Computed values

crystal, symmetry, system, method, energy of a vacancy of N with the RPA's correction [eV]
HfZr4N6, "C2/m, #12", V_N^{×} center, r2SCAN with the RPA's correction, 3.59
antiperovskite Sc3InN, "Pm-3m, #221", V_N^{×} center, r2SCAN with the RPA's correction, 4.94